Computed values

Compound & Case & Theory & Remark & d33 [pm/V] & d31 [pm/V] & d32 [pm/V] & d15 [pm/V] & d24 [pm/V] & Substrate-clamped piezoelectric response d33,f along c [pm/V] \\
\hline
titanium-doped Hf0.75Zr0.25O2 in the polar Pca2_1 phase, Ti on 3.12% of cation sites & stress-free, one quasi-random Hf23Zr8TiO64 cell, single domain, axis 1 the long one and 3 along the polarization as counted from fluorite & HSE & not checked against measurements & -2.1 & -6.4 & -1.9 & -5.7 & 5.3 & -4.00 \\
gadolinium-doped Hf0.25Zr0.75O2 in the polar Pca2_1 phase, Gd on 6.25% of cation sites with compensating V_O on 1.56% of O sites & stress-free, one quasi-random Zr23Hf7Gd2O63 cell, single domain, axis 1 the long one and 3 along the polarization as counted from fluorite & LDA & not checked against measurements & -3.6 & 0.1 & -3.1 & -1.3 & 8.8 & -4.61 \\